Simulation summary

HSE06 run on Mg4Se3S (space group #187) finished: theoretical minimum vertical gap between the valence and conduction bands = 3.53 eV, theoretical band gap including spin-orbit coupling = 3.31 eV
r2SCAN+U run on Cu2MoO4 (space group I-43d) finished: formation energy from the elements = -1.23 eV per atom
r2SCAN run on RaHfN2 (space group I-42d) finished: shear modulus = 32 GPa, modulus of elasticity = 85 GPa
r2SCAN, against HSE06's band edges run on ZnAg2SiTe4 (space group #82), point defect H_i finished: defect donor level below the conduction band edge = 0.89 eV, acceptor ionization energy = 0.62 eV, distance of the deepest charge transition level from the closer band edge = 0.62 eV, defect formation energy of interstitial hydrogen in the +1 charge state for E_F at the top of the valence band = 1.12 eV
r2SCAN run on calcite-type GaBO3 finished: self-trapping energy for holes = 0.70 eV, ε_STH − ε_VBM = 1.94 eV
r2SCAN run on Ca4Al6O14 (210) (space group #42) finished: surface energy per unit area = 1.62 J/m^2
HSE06 run on Ga2Sr3O6 (space group #139) finished: theoretical minimum vertical gap between the valence and conduction bands = 3.62 eV
r2SCAN+rVV10 run on orthorhombic Gd2Si2O7 (space group #62) finished: elongation of the equilibrium morphology = 1.24, flatness of the equilibrium crystal habit = 1.01, largest {hkl} Wulff area fraction = 47 %, weighted surface energy of the Wulff shape = 1.30 J/m^2, ΔE_f (5 nm particle) = -3.348 eV per atom, Wulff crystal sphericity = 0.90
rev-vdW-DF2 run on Ge3As2Te6 (space group R3m) finished: volume per atom = 27.8 Å3/atom
r2SCAN+rVV10 run on V3Al2Ag3O12 (space group #230) finished: formation energy from the elements = -2.22 eV per atom
r2SCAN+U run on alpha-VNaO3 (space group #15) finished: E_hull (compound itself excluded from the hull) = -44 meV per atom
DD-RSH-CAM, as a correction to r2SCAN+rVV10 run on Sr2SF2 (space group P-3m1), (01-11) surface finished: DD-RSH-CAM ionization potential = 6.26 eV, electron affinity χ calculated with DD-RSH-CAM = 0.06 eV
r2SCAN run on Na9Li3BiNb3O16 (space group R3m) finished: ρ = 4.29 g/cm^3, E_hull (compound itself excluded from the hull) = 37 meV per atom, E_coh = 4.77 eV per atom
r2SCAN run on SnWTa2 (space group #129) finished: volume per atom = 18.7 Å3/atom
r2SCAN run on Co2YSi3 (space group #164), Ga as a dilute alloying solute finished: ΔH_sol(Ga) = 0.15 eV, enthalpy of dissolution per Ga atom at saturation = 0.41 eV, change in crystal volume on incorporating a single gallium impurity = 3.1 Å^3, heat of solution at saturation minus that from the element = 0.26 eV
r2SCAN+D4 run on TaIrF9 (space group #2) (remark: the magnetic order is undecided) finished: maximum magnetic moment on an individual atom = 0.44 Bohr magnetons, magnetisation μ_0M = 0.08 T, lowest energy among non-FM spin configurations, referenced to FM = 0.0 meV per magnetic atom
r2SCAN run on Mn2AsTe (space group #122) finished: formation energy from the elements = -0.33 eV per atom
r2SCAN run on NiYO3 (100) (space group #62) finished: surface energy per unit area = 1.59 J/m^2
HSE06 run on Th2TaVN6 (space group P21/c) finished: theoretical bandgap = 0.51 eV
r2SCAN+U run on CrMnO4 (space group #63) finished: bulk modulus B_0 = 63 GPa
PBEsol run on PtBaSi (space group #198) finished: shear modulus = 29 GPa, modulus of elasticity = 79 GPa
r2SCAN run on CrPb15S32 (101) (space group #79) (remark: perhaps lowered by a distortion) finished: surface energy per unit area = 0.34 J/m^2
r2SCAN run on Ta2NbRe2 (space group I4/mmm), (112) surface finished: surface energy per unit area = 3.46 J/m^2
r2SCAN run on WCu3KS4 (space group #4), neutral point defect V_Cu, at the Cu-rich extreme finished: ΔE_f = 1.03 eV
r2SCAN run on Ru4YLaSi4 (space group #65) finished: ρ = 7.20 g/cm^3, E_hull (compound itself excluded from the hull) = 11 meV per atom, E_coh = 6.14 eV per atom, N(E_F) = 0.40 per eV per atom
r2SCAN run on V3N2 (space group R-3c), (11-23) surface finished: work function φ = 4.29 eV
r2SCAN run on ZrWC2 (space group P63/mmc) finished: volume per atom = 11.4 Å3/atom
HSEsol run on TcZr7Pb8O24 (space group #146) finished: maximum magnetic moment on an individual atom = 1.68 Bohr magnetons, magnetisation μ_0M = 0.06 T
r2SCAN run on In2Cs3Sb3 (space group #63) finished: volume per atom = 41.0 Å3/atom
r2SCAN+rVV10 run on half-Heusler PtScSb (331) (space group #216) (remark: may be polar) finished: surface energy per unit area = 1.71 J/m^2
r2SCAN run on NaZnInSeS2 (space group R3m) finished: magnetization M = 0.00 μ_B/atom
r2SCAN run on ThCr4La11N20 (space group #75) finished: volume per atom = 14.8 Å3/atom